formula; symmetry; system; theory; remark; result
fluorine substituting for oxygen in amorphous indium gallium zinc oxide (In:Ga:Zn = 4:2:3); -; O site with bonds of 1.82 Å to Ga, 1.97 and 2.02 Å to Zn and 2.26 Å to In before substitution; r2SCAN; "a learned potential made the glass; not checked against measurements; one site in one model; in a larger cell the conduction band may take its electrons"; (+/-) thermodynamic transition level below the conduction band edge -1.10 eV
rhombohedral BTO; R3m, no. 160; interstitial F atom (Fᵢ); DD-RSH-CAM; -; "nearest-neighbor F-Ti distance (charge state +1) 2.05 Å; nearest-neighbor F-Ti distance (charge state -1) 2.10 Å"
a-Ta₂O₅ (4.7 OH/nm²); -; "reaction [C6H5N]H* + Ru(EtCp)2 → [C6H5N]Ru(EtCp)* + EtCpH (Ru(EtCp)2 = bis(ethylcyclopentadienyl)ruthenium) at a full inhibitor layer of aniline (bound by aniline + OH* → C6H6N* + H2O; 3.9 per nm²), cell footprint 1.27 nm²"; rev-vdW-DF2//r2SCAN+rVV10; "not checked against measurements; one patch of a glass that a learned potential made; the separated products may be too high; the slab has a lower form"; ΔE_r for non-interacting reactants going to non-interacting products 2.22 eV
gas-phase reaction BH2(vinyl) → BH3 + C2H2; -; -; CCSD(T)//ωB97M-V; "not checked against measurements; the saddle lies below the separated products"; ΔH‡_298K for a single step 178.4 kJ mol⁻¹
the Ru vacancy on Al/Ru-terminated Os2Al3-type Ru2Al3(112); -; ideal cut, lowest-energy termination; r2SCAN; "this method missed its lab check on pure metals' adatoms; uses lower magnetic states in which it wasn't relaxed; this ideal face wouldn't be stable in equilibrium"; migration barrier parallel to [1̄10] 2.21 eV
pristine iridium (111) substrate; -; "C atom (in C2H6In; bonded to 3 H and In; one of 2 alike) of the adsorbed product of the step InMe3 → InMe2* + Me*, adsorbed at a surface density of 0.98 × 10¹⁴ per cm²"; RPBE ΔSCF on r2SCAN+rVV10 geometries; "its lab check passed, but had no case like this; the product may have lower forms"; E_B(C 1s) (E_F = 0, calibrated to one experimental line) 282.72 eV
polar o-Hf₀.₅Zr₀.₅O₂ with 3.12% of the cations replaced by Sr and 1.56% of the O sites left vacant as compensation; -; mechanically free, single Zr₁₆Hf₁₅SrO₆₃ SQS, monodomain, long axis as 1, polarization as 3, sign of P taken from the fluorite reference; PBEsol; not checked against measurements; "piezo coefficient d33 -2.3 pm/V; piezo coefficient d31 -1.9 pm/V; piezo coefficient d32 -3.0 pm/V; piezo coefficient d15 -2.9 pm/V; piezo coefficient d24 7.9 pm/V; d33,f of a substrate-clamped film along the c axis -3.88 pm/V"
ion-pair process [NbCl₅]2(g) + e⁻ → NbCl₅⁺(g) + NbCl₅⁻(g) + e⁻; -; -; B2GP-PLYP-D3(BJ)//ωB97X-D3(BJ); not checked against measurements; 0 K thermochemical threshold energy 7.93 eV
TaN(100) (cubic, clean, distorted); -; "Si atom (in SiH2; bonded to 2 H, and to N and 2 Ta of the surface) of reacted trisilylamine (split into SiH2 (on N and Ta), 3 × H (on Ta) and H4NSi2 (on N and Ta)), adsorbed at a surface density of 0.65 × 10¹⁴ per cm²"; PBEsol ΔSCF on r2SCAN+rVV10 geometries; "not checked against measurements; the thin slab distorts; the surface is metastable, as it has a lower form; the slab is probably too thin, so it may be 0.4 eV off; other products may be lower"; Si 2p3/2 binding energy shift relative to Si bonded to 3 H and N in gas-phase SiH₃(NSi₂H₆), with the work function of the adsorbate-free surface added -3.28 eV
amorphous Si3N4 with 4.3 NH2 and 4.3 NH per nm²; -; "reaction N-[C6H12BO2]* + MoCl5 → N-MoCl4* + [C6H12BO2]Cl at a full inhibitor layer of pinacolborane (bound by HBpin + H* → BC6H12O2* + H2; 1.7 per nm²), less one molecule per cell,, 1.16 nm² cell, gas at 10 Pa"; transition-state theory on HSE06-D3(BJ)//r2SCAN+rVV10; "not checked against measurements; its edge-sharing tetrahedra may be unusually reactive; one patch of a glass that a learned potential made; the slab has a lower form; with estimated vibrations"; "lg(r_net / s⁻¹) per site, competing pathways excluded, T = 250 °C -19.4; lg(r_net / s⁻¹) per site, competing pathways excluded, T = 400 °C -15.5; lg(r_net / s⁻¹) per site, competing pathways excluded, T = 550 °C -13.1"
amorphous oxide of In and Zn in the atomic ratio 5:1; -; "O atom (bonded to 4 In and 1 Zn; 3.47 Å from the defect) at an O vacancy holding one H (charge -1; as H on metal; the missing O was bonded to 3 In; nearest metals In at 1.9 Å, In at 2.0 Å, In at 2.4 Å, In at 2.7 Å and Zn at 4.0 Å)"; r2SCAN; "such values missed their lab check; a learned potential made the glass; the structure isn't a minimum in HSE06; it may ionize in a larger cell; metals trap two of the electrons, and in HSE06 such forms are almost never as stable as charge +1; the sign means little, as η is near 1"; "nuclear quadrupole coupling constant C_Q of ¹⁷O 1.42 MHz; quadrupolar asymmetry parameter η_Q 0.92"
a-SiO₂ with 4.1 OH/nm²; -; etch step (*O)3SiF + HF(g) → (*O)2SiF2 + *OH (HF breaking the Si-O back bond), bonded neighbors of one Si in the initial state: F (1.59 Å), O (1.60 Å), O (1.63 Å), O (1.63 Å), lateral cell area 1.45 nm²; ωB97M-V//r2SCAN+rVV10; "r2SCAN+rVV10 missed its lab check on barriers; one patch of a glass that a learned potential made; one site of one small amorphous model; the reference surface relaxed to a lower form; the surface is metastable, as it has a lower form"; "intrinsic activation energy (relative to the adsorbed reactant) 1.22 eV; transition-state energy relative to the separated reactants 0.72 eV; reverse activation energy 1.78 eV"
rutile tin dioxide; P4₂/mnm, no. 136; Ge substitutional on Sn (GeSn), defect charge q = 0, n_def = 1 × 10^20 cm^-3, orientation-averaged; HSE06 (partly with r2SCAN force constants) + T-matrix and Boltzmann transport; the same calculation in r2SCAN missed its lab check; "κ_lat at 300 K with the defects modeled as pure mass disorder 44.9 W/mK; lattice thermal conductivity at 300 K with defect scattering from force-constant changes only 44.8 W/mK"
CHCCHCHC(a) → CCHCHC(a) + CH(a) on the tungsten (110) surface; -; -; r2SCAN+rVV10//rev-vdW-DF2; the same calculation in rev-vdW-DF2 missed its lab check; E_a from the adsorbed reactant 0.94 eV
pristine rhodium (111) substrate; -; "surface Rh atom (bonded to 9 Rh, and to O of the adsorbate; level with the adsorbate-free surface's top heavy atom) beside intact adsorbed dicobalt hexacarbonyl tert-butylacetylene, adsorbed at a surface density of 1.01 × 10¹⁴ per cm²"; r2SCAN+rVV10; at best metastable, as a reacted form is lower; "minimum bond distance r_min(Rh–Rh) 2.60 Å; largest bonded Rh–Rh distance 2.74 Å; Rh(surface)-O(adsorbate) bond distance 2.39 Å"
beta-Ga2O3; C2/m; Y on Ga's site, in its lowest form at each charge; HSE06; not checked against measurements; "formation energy relative to the unstrained crystal at -1.5% hydrostatic volume strain, defect charge 0 220 meV; formation energy relative to the unstrained crystal at +1.5% hydrostatic volume strain, defect charge 0 -217 meV; strain-induced shift in formation energy under -2% in-plane biaxial strain on (001), charge state q = 0 452 meV; strain-induced shift in formation energy under +2% in-plane biaxial strain on (001), charge state q = 0 -463 meV; ΔE_f (q = 0) at -1% strain under uniaxial stress along [100] 48 meV; ΔE_f (q = 0) at +1% strain under uniaxial stress along [100] -48 meV"
gas-phase reaction B(NEtMe)3 → B(NEtMe)2 + NEtMe; -; -; a collision-limit estimate on ωB97M(2)//PBE0-D3(BJ); not checked against measurements; "log10 of the upper-bound first-order rate constant (s⁻¹) in the high-pressure limit at 200 °C -29.1; log10 of the upper-bound first-order rate constant (s⁻¹) in the high-pressure limit at 300 °C -20.3; log10 of the upper-bound first-order rate constant (s⁻¹) in the high-pressure limit at 400 °C -14.1"
reaction AlFBr₂(g) → AlFBr(g) + Br(g); -; -; PBE0-D3(BJ)//ωB97X-D3(BJ); not checked against measurements; bond dissociation energy at 0 K 4.13 eV
the gas-phase dissociation W(CO)5(PH3)⁺ → W(CO)4(PH3) + CO⁺; -; -; ωB97M-V//ωB97X-D3(BJ); "not checked against measurements; far from the other functionals"; ΔE of dissociation at 0 K 8.59 eV
(2×1)-reconstructed Si(100) surface with one Si–OH and one Si–H per dimer, all Si–OH on the same side of the row; -; "Mo atom (in MoO2; bonded to 2 O, and to 2 O of the surface) of the adsorbed product of the step O-H* + O-MoO2Cl* → (O)2MoO2* + HCl (earlier: MoO2Cl2 binds at O-H and loses Cl as HCl), adsorbed at a surface density of 0.85 × 10¹⁴ per cm²"; r2SCAN+rVV10; the product may have lower forms; "shortest Mo-O bond distance 1.68 Å; Mo-O bond length (max) 1.70 Å; shortest Mo(adsorbate)–O(surface) bond length 1.88 Å; longest Mo–O bond length to the surface 1.89 Å; z coordinate relative to the highest non-hydrogen atom of the slab without adsorbate 0.5 Å"
reduced-density amorphous InGaZnO₄ (ρ = 5.24 g cm⁻³); -; "O atom (neighbours Ga at 1.81 Å (which has 4 O), Ga at 1.86 Å (3 O), In at 2.39 Å (4 O); 3.21 Å from the defect) at an O vacancy holding one H (charge -1; as H on metal; the missing O was bonded to 2 Ga and 1 Zn; nearest metals Ga at 2.0 Å, Ga at 2.2 Å, In at 2.6 Å, Zn at 2.6 Å and Ga at 3.3 Å)"; r2SCAN; "not checked against measurements; a learned potential made the glass; it may ionize in a larger cell; metals trap two of the electrons, and in HSE06 such forms are almost never as stable as charge +1; without the cell's charged background, about 0.2 eV higher per unit of positive charge; with the core hole its sign may differ"; "initial-state O 1s core-level binding energy shift relative to the O average in the defect-free film -0.56 eV; O 1s BE shift (initial state only, same atom, defective minus pristine) -0.99 eV"
a single Au adatom on Al(111); -; -; transition-state theory on RPBE with r2SCAN+rVV10's prefactor; "the same calculation in r2SCAN+rVV10 missed its lab check on barriers; only a scale, as the barrier is under 3 kT"; "Γ_hop per path in the easiest direction at 250 °C 8.4e+10 s⁻¹; Γ_hop per path in the easiest direction at 400 °C 1.6e+11 s⁻¹"
ZrO₂:La,Gd (P21/c monoclinic), La on 3.12% and Gd on 3.12% of cation sites, compensating vacancies on 1.56% of O sites; -; σ = 0, single SQS configuration, Zr₃₀LaGdO₆₃; PBEsol; -; "direction-averaged clamped-strain static permittivity 21.1; smallest eigenvalue of the static ε_r tensor at zero strain change 17.6; intermediate principal value of the clamped static dielectric tensor 22.1; highest principal static relative permittivity at constant strain 23.5"
amorphous MoO3 with 4.1 OH per nm² (a model of molybdenum's native oxide); -; dichlorobis(cyclopentadienyl)hafnium adsorbed, 1.46 nm² cell; r2SCAN+rVV10; one patch of a glass that a learned potential made; "shortest distance from the molecule's Hf to the surface's O 2.27 Å; shortest distance from the molecule's Cl to the surface's H 2.05 Å; max. Δd/d_0 of the molecule's Hf-Cl bonds on adsorption 10 %; adsorbate net charge from Bader analysis 0.20 e"